Simulation summary

| Formula | Symmetry | Case | Functional | Remark | Result | experimental value |
|---|---|---|---|---|---|---|
| HfZrPdS6 | P1, No. 1 | (010) biaxial strain, ε = +2% | LDA | - | theoretical lowest direct bandgap 0.819 eV | - |
| Hf5W2 | R-3m, No. 166 | - | OFR2 | doubtful: the cells may differ in a second way, such as a distortion that only some of them made, so their differences needn't come from the stated change | electronic density of states near the Fermi level (within about 0.2 eV) 1.436 states/eV per atom | - |
| RbTlZn2Sb2 | P-3m1, No. 164 | - | PBEsol | - | Voigt–Reuss–Hill shear modulus 17.43 GPa; Young's modulus (Voigt–Reuss–Hill average) 43.95 GPa; elastic constant C11 78.97 GPa; elastic constant C12 32.55 GPa; elastic constant C13 15.46 GPa | - |
| C4H4GaI3N2 | P-1 | - | r2SCAN+D3(BJ) | - | CBM effective mass 5.00 mₑ | - |
| Ta3Ti3Ir2 | R32, No. 155 | - | LDA | doubtful: it includes the strain energy of another functional's geometry | formation energy from the elements -0.56 eV/atom | - |
| C7H7ClO4 | P-1, No. 2 | - | rVV10 | doubtful | directionally averaged hole effective mass (harmonic mean) 5.286 mₑ | - |
| C10H6Te2 | P-1, No. 2 | (001) biaxial strain, ε = -2.4% | HSE06+D3 | - | CBM effective mass 1.60 mₑ | - |
| ReCo2Si | Fm-3m, No. 225 | - | r2SCAN | - | electronic density of states near the Fermi level (within about 0.2 eV) 0.392 states/eV per atom; average Fermi velocity 4.942 10⁵ m/s; spin polarisation near the Fermi level 46.97 %; largest atomic spin magnetic moment 1.681 μB | - |
| CI3F3Si | C2/m, No. 12 | - | r2SCAN+SOC | - | theoretical lowest direct bandgap 3.386 eV | - |
| SrCrF4 | I4/mcm, No. 140 | FM state | M05-2X | - | net spin moment 0.67 μB per atom | - |
| 1T-SnSe2 | - | (10-10) biaxial strain, ε = +0.75% | LDA | - | theoretical energy band gap 0.57 eV | unstrained SnSe2 (CdI2 type, P-3m1): band gap 0.97 eV (single crystal, 300 K, indirect, forbidden transitions, optical absorption edge) |
| NaC9H7O7 | P-1, No. 2 | -1.5% uniaxial deformation along [001] | PBEsol | doubtful | directionally averaged hole effective mass (harmonic mean) 2.656 mₑ | - |
| V2S5 | Pmmn, No. 59 | - | r2SCAN+D3(BJ) | - | ρ_calc 2.537 g/cm^3; average nearest-neighbor distance 2.126 Å; length of lattice vector a 4.262 Å; cell parameter along the b axis 13.82 Å; c lattice constant 5.827 Å; S-site bond distance averaged over the first neighbor shell 2.259 Å | V2S5 (phase not stated): density 3 g/cm³ (288 to 298 K) |
| Ca3SiO | Imma, No. 74 | (010) in-plane biaxial strain of -4.5%, no out-of-plane cell relaxation | r2SCAN | - | average nearest-neighbor distance 2.433 Å; shortest Si nearest-neighbour distance 3.048 Å; maximum first-shell bond length around silicon 3.356 Å | - |
| LaSF | P4/nmm | - | PBEsol | doubtful | average ε∞ 5.804; orientationally averaged refractive index in the long-wavelength limit 2.409 | refractive index 2.06 (tetragonal, PbFCl type, least principal value, immersion) |
| ordered Mg0.8Zn0.2Te | R-3m, No. 166 | - | r2SCAN+D4 | - | V/N 25.4 A^3/atom | - |